With DFT (LDA), we obtain for monoclinic (P21/c) HfO2 with Si on 6.25% of the cation sites (clamped to the polar phase's (001) plane at -3% biaxial strain, in its own lowest orientation, one quasi-random Hf30Si2O64 cell) (remark: not checked against measurements) an energy above the polar Pca2_1 film of -49.7 meV per formula unit.

Calculations on vacancy-compensated Sc-doped Hf0.5Zr0.5O2 in the antipolar Pbca structure, 6.25% Sc on cation sites, 1.56% V_O on O sites (clamped to the polar phase's (111) plane at +3% biaxial strain, in its own lowest orientation, one quasi-random Hf15Zr15Sc2O63 cell) with r2SCAN+rVV10 (remark: not checked against measurements) yield an energy above the polar Pca2_1 film of -0.1 meV per formula unit.

Calculations on tetragonal (P42/nmc) HfO2 with Ca on 3.12% of the cation sites and compensating vacancies on 1.56% of the O sites (clamped to the polar phase's (111) plane at 0% biaxial strain, in its own lowest orientation, one quasi-random Hf31CaO63 cell) with DFT-PBEsol (remark: the same calculation in r2SCAN+rVV10 missed its lab check; the tetragonal cell is distorted, and is tetragonal only on average) yield an energy above the polar Pca2_1 film of 49.0 meV per formula unit.

Calculations on antipolar orthorhombic (Pbca) HfO2 with Mg on 3.12% of the cation sites and compensating vacancies on 1.56% of the O sites (clamped to the polar phase's (111) plane at +2% biaxial strain, in its own lowest orientation, one quasi-random Hf31MgO63 cell) with DFT-PBEsol (remark: not checked against measurements) yield an energy above the polar Pca2_1 film of -2.4 meV per formula unit.